GGA-PBEsol predicts that the (001) surface of RhO2 [P42/mnm] (4.6 Å film) has an average nearest-neighbor distance of 1.885 Å, a distance between the top and bottom atomic planes of the slab of 3.121 Å and a shortest interatomic distance of 1.867 Å.
HSE gives the (001) facet of lithium scandate [P41212] (t_film = 6.6 Å) an E_vac − E_CBM of 1.37 eV.
DFT-LDA gives rock-salt ZrN [Fm-3m] a density of electronic states g(E) within roughly 0.4 eV on either side of the Fermi level of 0.313 states/eV per atom.
GGA-PBEsol gives As substituting for N in W2NbCN2 [P-6m2] (1 in every 8 substituted) a lattice parameter a of 2.945 Å, a cell parameter along the c axis of 8.669 Å, a ⟨dNN⟩ (dopant site, 6-fold coordination) of 2.371 Å and an atomic volume change ΔΩ/Ω0 of 5.163 %.
GGA-PBEsol predicts that Hf substituting for V (5-fold site) in NaV3O8 [P21/m] (8.33% Hf) has a lattice parameter a of 7.369 Å, a cell length b of 3.599 Å, a cell parameter along the c axis of 12.23 Å, a ⟨dNN⟩ (dopant site, 5-fold coordination) of 2.018 Å and an atomic volume change ΔΩ/Ω0 of 2.272 %.
HSE03 gives ordered Si0.5Ge0.5 [Imm2] a calculated band-gap energy of 1.00 eV. Experiment gives Si0.5Ge0.5 (alloy, amorphous) an optical gap of 1.45 eV (film, hydrogenated a-Si,Ge:H, about 50 at.% Ge, glow discharge, Tauc plot).
mBJ predicts that a neutral Ga vacancy in Sc2InGaN4 [Cmmm] (32-atom cell) has a max. atomic spin moment ms of 0.326 μB.
r²SCAN predicts that a neutral N vacancy (next to 4 Sc and 2 Y) in AlSc3YN5 [Cm] (vs. pure elements, 50 atoms/cell) has a formation energy E_f of 4.05 eV.